First-principles data

[a model fitted to full electron-phonon transport (PBEsol, on bands fitted to HSE06's)] tetragonal AlZn2AgO4 [I-42m], carriers: electrons: optimized power factor S²σ for electron doping (directional mean, model calibrated on full matrix elements) = 3.3 μW/(cm K²)